DFT results

amorphous phase of In-Ga-Zn-O with 1:1:2 cation stoichiometry, mean spectrum of 8 random O atoms, defect-free, quenched sample 4, 1 eV broadening, energy scale calibrated to ZnO's measured peak by LAK with a full core hole on r2SCAN geometries (remark: not checked against measurements; a learned potential made the glass) → peak cross-section of the O K-edge absorption (the only peak) 0.99 Mb
amorphous In-Zn oxide (In:Zn = 1:5), interstitial H (charge -1; with two electrons trapped on metals) by DFT (r2SCAN) (remark: not checked against measurements; a learned potential made the glass; without the cell's charged background, about 0.2 eV higher per unit of positive charge; with the core hole its sign may differ; most sites may ionize in a larger cell; some sites include a lasting rearrangement of the glass; most sites are probably less stable than at charge +1) → initial-state O 1s binding-energy shift (averaged over the O other than a hydroxyl's within 4 Å of the defect, relative to the same atoms without it, mean over 8 sites) -0.06 eV, initial-state O 1s binding-energy shift (averaged over the O other than a hydroxyl's within 4 Å of the defect, relative to the same atoms without it, lowest of 8 sites) -0.16 eV, initial-state O 1s binding-energy shift (averaged over the O other than a hydroxyl's within 4 Å of the defect, relative to the same atoms without it, highest of 8 sites) 0.04 eV
amorphous In-Ga-Zn oxide (In:Ga:Zn = 3:2:1), O atom (bonded to 1 In, 1 Ga and 1 Zn; 3.17 Å from the defect) at an O vacancy holding two H (charge +2; as one H on metal and a hydroxyl; the missing O was bonded to 2 In and 1 Zn; nearest metals In at 1.9 Å, Zn at 2.3 Å, In at 2.6 Å, Ga at 2.9 Å and Ga at 3.3 Å) by DFT (r2SCAN) (remark: not checked against measurements; a learned potential made the glass; without the cell's charged background, about 0.2 eV higher per unit of positive charge; with the core hole its sign may differ) → initial-state O 1s binding-energy shift (relative to its element's mean in the defect-free film) -0.20 eV, initial-state O 1s binding-energy shift (relative to the same atom without the defect) 0.20 eV
gaseous HfO(OH), name: hydroxooxohafnium by B2GP-PLYP-D3(BJ)//ωB97X-D3(BJ) (remark: not checked against measurements) → vertical ionization energy 7.33 eV, adiabatic ionization energy 7.26 eV, vertical electron affinity 1.46 eV, adiabatic electron affinity 1.52 eV, anion vertical detachment energy 1.57 eV
InGaZnO₄ (P2/m, #10), Ga-on-Zn antisite neighboring an In-site vacancy, Ga and Zn ordered in rows, charge -1, spin 1/2, on the In site with 6 O at a mean 2.19 Å, about Cs symmetry, nucleus: Ga with 5 O at 1.85 to 2.17 Å, 4.63 Å from the atom with the most spin, mean of 2 alike by r2SCAN on HSE06 geometries → quadrupole coupling eQVzz/h of ⁶⁹Ga -14.9 MHz, net spin on the atom (in its Voronoi cell) 0.000 electrons
a-Al₂O₃/a-InGa₃Zn₂O₈ interface with a nearby oxygen vacancy, 1.7 Å into the amorphous InGa3Zn2O8 from interface 2, total charge 0, reaction: the O vacancy + H2 → 2 H on its cations by HISS + transition-state theory with a kT/h prefactor (remark: one path at one site in one model; an end point may not be fully relaxed; not checked against measurements) → log10 of the zero-point-corrected forward rate per second (at 125 °C) -1.1, log10 of the zero-point-corrected forward rate per second (at 400 °C) 4.8, log10 of the zero-point-corrected reverse rate per second (at 125 °C) -4.2, log10 of the zero-point-corrected reverse rate per second (at 400 °C) 3.0
gas-phase dissociative electron attachment e⁻ + Mg(iPr)Cl → MgCl + iPr⁻ by CCSD(T)//ωB97X-D3(BJ) (remark: not checked against measurements) → thermochemical threshold energy at 0 K 2.47 eV
α-cristobalite SiO₂(101) with 4.9 Q3 silanols per nm², etch step (*CH2)2(*O)SiF + CH3F(g) → (*CH2)(*O)SiF2 + *CH2(CH3) (CH3F breaking the Si-C back bond; CH2 in place of two of the site's O neighbours), 1.63 nm² cell by r2SCAN+rVV10 → Bader charge of the reacting Si atom at the transition state 3.21 e, Bader charge of the reacting F atom at the transition state -0.81 e
NbAl₃ (I4/mmm, #139), hydrogen trapped by the aluminum vacancy, the lowest of the inequivalent Al sites, H next to 2 Nb and 2 Al, including the vacancy's formation, H taken from H2 gas, removed Al referred to the pure element by RPBE on rescaled r2SCAN geometries (remark: not checked against measurements; it has a very soft mode at the vacancy, so its vibrations are rough) → solution energy (with zero-point energy from r2SCAN) 1.92 eV
WF₄_ads on tungsten (110) by rev-vdW-DF2 (remark: this method missed its lab check) → adsorption energy (negative if bound) -4.34 eV, formation energy (against W(s), HF(g) and H2(g)) -4.04 eV
Pca21-phase HfO₂ with Ce on 12.5% of cation sites, the Ce dopants taking adjacent cation planes normal to the polar phase's c axis in succession, stress-free, Hf28Ce4O64 cell, uniform polarization reversal with oxygen crossing the cation planes, through Pbcm by DFT-PBEsol (remark: not checked against measurements) → switching barrier 165.3 meV per formula unit, energy of the reversed state relative to the start, with the dopants left in place -0.1 meV per formula unit, spontaneous polarization (half the charge switched along c) 71.4 μC/cm²
aqueous cleavage of the Ge-O bond of Ge(GeH3)3-OH (a cluster model of germanium) by H2O2 (keeping its O-O bond), 3 further explicit waters, etchant at 1 mol/L, associative path by ωB97M-V/SMD//B3LYP-D4 (remark: this method missed its lab check) → Gibbs energy of the reactant complex relative to the separated reactants (25 °C) 19.3 kJ/mol, Gibbs energy of the first transition state relative to the separated reactants (Ge-O forms and 2 H transfers, 25 °C) 104.5 kJ/mol, Gibbs energy of the intermediate relative to the separated reactants (adduct, 25 °C) 102.1 kJ/mol, Gibbs energy of the second transition state relative to the separated reactants (Ge-O breaks and 2 H transfers, 25 °C) 103.0 kJ/mol, Gibbs energy of the product complex relative to the separated reactants (25 °C) 17.0 kJ/mol
SiH2Cl adsorbed on Si-terminated IrSi(011) (axes b < a < c) by rev-vdW-DF2 → shortest bond from adsorbate Si to surface Ir 2.31 Å, shortest bond from adsorbate H to surface Ir 1.77 Å, shortest bond from adsorbate Cl to surface Si 2.51 Å, longest Si-H bond length within the adsorbate 1.72 Å, Si-Cl bond length within the adsorbate 2.22 Å
isolated TiO₂(112) slab of 6 cation layers cleaved from bulk anatase (I41/amd), with 1 H2O taken up on each face per 29 Å² cell by LDA on r2SCAN+rVV10 geometries (remark: not checked against measurements; these methods wrongly put other TiO2 phases below rutile) → energy relative to the bulk rutile (P42/mnm) phase and free H2O at 0 K 30.0 meV per cation, energy of the crystal that it was cut from relative to the bulk rutile (P42/mnm) phase -35.8 meV per cation
one tungsten atom on an unsupported 1H-MoTe₂ monolayer with a pair of tellurium vacancies stacked directly above one another in the two faces, at the transition state for passing through by r2SCAN+rVV10 (remark: the top is a crossing of two electronic states) → distance from the sheet's mid-plane 1.57 Å, Bader charge of W 0.29 e, Hirshfeld moment of W 0.63 μB, net spin moment 0 μB, shortest W-Mo distance 2.36 Å, shortest W-Te distance 2.70 Å
clean GaN(0001)-2×2 with Ga adatoms, strained by +3.0% in its plane, neutral Al atom on Ga's site, 1.11 nm² cell by RPBE//r2SCAN+rVV10 (remark: r2SCAN+rVV10 missed its lab check) → segregation energy from the fifth atomic layer to an adatom's place (negative if favourable) 2.14 eV, segregation energy from the fifth atomic layer to the top atomic layer (a site that bears an adatom) (negative if favourable) 0.58 eV, segregation energy from the fifth atomic layer to the top atomic layer (a threefold site) (negative if favourable) 0.36 eV, segregation energy from the fifth atomic layer to the third atomic layer (negative if favourable) -0.10 eV